* SnPbTe2 in P4/mmm: r2SCAN+rVV10 energy of mixing from PbTe and SnTe in the Fm-3m structure 7.322 meV/atom
* Sn3PbTe4 in Pm-3m: LDA energy of mixing from PbTe and SnTe in the Fm-3m structure 4.977 meV/atom
* SnPb3Te4 in Pm-3m: PBE0 (remark: doubtful: it includes the strain energy of another functional's geometry) energy of mixing from PbTe and SnTe in the Fm-3m structure -5.765 meV/atom